We ran r2SCAN meta-GGA on the (010) surface of BeZn2S2Se [Imm2] (16.7 Å film) and found that its mean NN distance is 2.195 Å, its distance between the top and bottom atomic planes of the slab is 14.93 Å and its min. internuclear distance is 2.079 Å.
We ran DFT (PBE) on a (11-20) slab of MoSiC$_2$ [P3m1] (6.2 Å film) and found that its mean NN distance is 1.883 Å, its distance between the top and bottom atomic planes of the slab is 4.949 Å and its min. internuclear distance is 1.805 Å.
When a (100) slab of GaAlP$_2$ [Pmn2$_1$] (3.8 Å film) is calculated with DFT (PBEsol), the mean NN distance is 2.290 Å, the distance between the top and bottom atomic planes of the slab is 2.310 Å and the min. internuclear distance is 2.283 Å.
We ran DFT (PBEsol) on a (111) slab of L12 AuAg$_3$ [Pm-3m] (7.0 Å film) and found that its mean NN distance is 2.856 Å, its distance between the top and bottom atomic planes of the slab is 4.674 Å and its min. internuclear distance is 2.845 Å.
We ran r2SCAN meta-GGA on a (001) slab of face-centered cubic Zr (4.5 Å film) and found that its mean NN distance is 3.022 Å, its distance between the top and bottom atomic planes of the slab is 1.997 Å and its min. internuclear distance is 3.022 Å.
We ran DFT (PBEsol) on a (110) slab of TiVGe$_2$Si$_2$ [F222] (6.2 Å film) and found that its mean NN distance is 2.428 Å, its distance between the top and bottom atomic planes of the slab is 5.816 Å and its min. internuclear distance is 2.378 Å.
When an isolated sheet of TiPtSe$_3$Te [Cm] (2 layers) is calculated with PBE+D3(BJ), the mean NN distance is 2.511 Å, the distance between the outermost atomic planes is 9.470 Å and the average interlayer distance d is 6.049 Å.
When a (11-20) slab of Mg$_3$ZnO$_4$ [P3m1] (8.2 Å film) is calculated with DFT (PBE), the mean NN distance is 1.943 Å, the distance between the top and bottom atomic planes of the slab is 6.594 Å and the min. internuclear distance is 1.881 Å.
We ran DFT (PBEsol) on a (11-20) slab of BaLu$_2$Zr [P-6m2] (3.5 Å film) and found that its mean NN distance is 3.230 Å, its distance between the top and bottom atomic planes of the slab is 2.974 Å and its min. internuclear distance is 2.898 Å.
When a (110) slab of half-Heusler LiInSn (4.7 Å film) is calculated with DFT (PBEsol), the mean NN distance is 2.881 Å, the distance between the top and bottom atomic planes of the slab is 2.952 Å and the min. internuclear distance is 2.858 Å.
We ran DFT (PBEsol) on a (10-10) slab of AgLiCl$_2$ [R-3m] (5.4 Å film) and found that its mean NN distance is 2.409 Å, its distance between the top and bottom atomic planes of the slab is 4.584 Å and its min. internuclear distance is 2.274 Å.
When a (110) slab of half-Heusler HfNiSi (6.1 Å film) is calculated with DFT (PBEsol), the mean NN distance is 2.392 Å, the distance between the top and bottom atomic planes of the slab is 4.135 Å and the min. internuclear distance is 2.358 Å.
We ran rVV10 on an isolated sheet of 2H-WTe$_2$ (1 layer) and found that its mean NN distance is 2.766 Å, its distance between the outermost atomic planes is 3.663 Å and its cell length a is 3.592 Å.
When a (10-10) slab of C14 ZrAl$_2$ (13.7 Å film) is calculated with DFT (PBE), the mean NN distance is 2.758 Å, the distance between the top and bottom atomic planes of the slab is 12.68 Å and the min. internuclear distance is 2.486 Å.
We ran DFT (PBEsol) on the (11-20) surface of LiCuClBr [P3m1] (7.8 Å film) and found that its mean NN distance is 2.296 Å, its distance between the top and bottom atomic planes of the slab is 6.322 Å and its min. internuclear distance is 2.219 Å.
When a (110) slab of W$_6$C$_5$ [C2/m] (8.7 Å film) is calculated with DFT (PBEsol), the mean NN distance is 2.022 Å, the distance between the top and bottom atomic planes of the slab is 7.596 Å and the min. internuclear distance is 1.955 Å.
We ran r2SCAN meta-GGA on a (100) slab of YSc$_2$InN$_4$ [I4/mmm] (4.6 Å film) and found that its mean NN distance is 2.193 Å, its distance between the top and bottom atomic planes of the slab is 2.763 Å and its min. internuclear distance is 2.094 Å.
When the (11-20) surface of Pb2PF [R-3m] (4.2 Å film) is calculated with DFT (PBE), the mean NN distance is 2.459 Å, the distance between the top and bottom atomic planes of the slab is 2.405 Å and the min. internuclear distance is 2.368 Å.
We ran r2SCAN+D3(BJ) on an isolated sheet of In$_3$Se$_2$S [Cm] (1 layer) and found that its mean NN distance is 2.594 Å, its distance between the outermost atomic planes is 5.405 Å, its cell length a is 3.968 Å and its cell length b is 20.58 Å.
We ran DFT (PBEsol) on a (110) slab of RuCuAl$_2$ [Cmme] (4.3 Å film) and found that its mean NN distance is 2.480 Å, its distance between the top and bottom atomic planes of the slab is 2.405 Å and its min. internuclear distance is 2.430 Å.
We ran DFT (PBEsol) on a (100) slab of TaAs$_2$ [C2/m] (16.2 Å film) and found that its mean NN distance is 2.600 Å, its distance between the top and bottom atomic planes of the slab is 14.69 Å and its min. internuclear distance is 2.454 Å.
When the (001) HfNbO4 surface [I41/a, tetragonal] (d_slab = 7.8 Å) is calculated with DFT (PBE), the mean NN distance is 1.967 Å, the distance between the top and bottom atomic planes of the slab is 7.168 Å and the min. internuclear distance is 1.938 Å.
When the (010) surface of MgCdZn2S4 [Cm] (9.8 Å film) is calculated with r2SCAN meta-GGA, the mean NN distance is 2.340 Å, the distance between the top and bottom atomic planes of the slab is 8.441 Å and the min. internuclear distance is 2.242 Å.
We ran rVV10 on a sheet of CoCrS2Br2 [Pmm2] (1 layer) and found that its mean NN distance is 2.379 Å, its distance between the outermost atomic planes is 5.597 Å, its cell length a is 3.488 Å and its cell length b is 4.630 Å.
When a (110) slab of Co$_3$Pd [Pmmm] (6.2 Å film) is calculated with DFT (PBEsol), the mean NN distance is 2.419 Å, the distance between the top and bottom atomic planes of the slab is 4.302 Å and the min. internuclear distance is 2.344 Å.
When a (100) slab of FeB-type HfSi [Pnma] (6.8 Å film) is calculated with DFT (PBEsol), the mean NN distance is 2.526 Å, the distance between the top and bottom atomic planes of the slab is 5.201 Å and the min. internuclear distance is 2.419 Å.
When the (010) surface of ZrTiSi2 [Pmc21] (10.4 Å film) is calculated with DFT (PBE), the mean NN distance is 2.527 Å, the distance between the top and bottom atomic planes of the slab is 9.335 Å and the min. internuclear distance is 2.391 Å.
When the (11-20) surface of Si2CGe [P3m1] (7.0 Å film) is calculated with DFT (PBEsol), the mean NN distance is 1.995 Å, the distance between the top and bottom atomic planes of the slab is 6.552 Å and the min. internuclear distance is 1.802 Å.
We ran PBE+D3(BJ) on a sheet of InGaSe2 [P3m1] (1 layer) and found that its mean NN distance is 2.572 Å, its distance between the outermost atomic planes is 5.129 Å and its cell length a is 3.889 Å.
We ran DFT (PBEsol) on a (10-10) slab of Ti$_2$NbAl$_3$ [P-3m1] (3.9 Å film) and found that its mean NN distance is 2.672 Å, its distance between the top and bottom atomic planes of the slab is 2.737 Å and its min. internuclear distance is 2.644 Å.
We ran r2SCAN meta-GGA on a (11-20) slab of CdZnO$_2$ [R3m] (5.1 Å film) and found that its mean NN distance is 1.951 Å, its distance between the top and bottom atomic planes of the slab is 3.602 Å and its min. internuclear distance is 1.853 Å.
When a (11-20) slab of TaWN$_2$ [P3m1] (4.5 Å film) is calculated with DFT-LDA, the mean NN distance is 1.983 Å, the distance between the top and bottom atomic planes of the slab is 3.284 Å and the min. internuclear distance is 1.927 Å.